Calculated properties

Compound; Space group; Method; Formation energy from the elements [eV atom⁻¹]
RbTlCu4Cl4I2; Pm; HSE; -0.89
S5TeW2Zr; Cm; PET-MAD-S 1.6+D3(BJ) (machine-learned potential); -1.07
La3N6Ni2; I4/mmm; PET-OMat-S (machine-learned potential); -0.56
Hg2MgS3; Cc; SevenNet-l3i5 (machine-learned potential); -0.55